DFT results

With r²SCAN0, we obtain for rock-salt SrS (Fm-3m) a formation energy of -2.54 eV per atom. Measurements on it find a formation enthalpy of -452.7 kJ/mol (cubic, 298 K). Calculations on Be4B (beryllium boride) (P4/nmm) with r²SCANh yield a formation energy of -0.01 eV per atom. When it is measured, the formation enthalpy is -18.8 kcal/mol (298 K). With revPBE, we obtain for CeTe3 (cerium telluride) (Cmcm) (remark: it relaxed far from the starting structure) a formation energy of -1.00 eV per atom. With OFR2, we obtain for zinc-blende SiC a formation energy of -0.26 eV per atom. In experiments on SiC (F-43m), the formation enthalpy is -62.7 kJ/mol (3C, 298 K). Calculations on pyrite-type OsS2 (Pa-3) with OFR2 yield a formation energy of -0.46 eV per atom. Measurements on it find a formation enthalpy of -147.7 kJ/mol (cubic, 298 K). With PBE+D3, we obtain for CsSmCdSe3 (Cmcm) a formation energy of -1.37 eV per atom. With DFT-PBEsol, we obtain for zircon-type HoVO4 a formation energy of -3.11 eV per atom. With DFT-PBE, we obtain for H3 O4 P1 (P2_1/c) a formation energy of -1.53 eV per atom. In the lab, it shows a formation enthalpy of -1279 kJ/mol (monoclinic).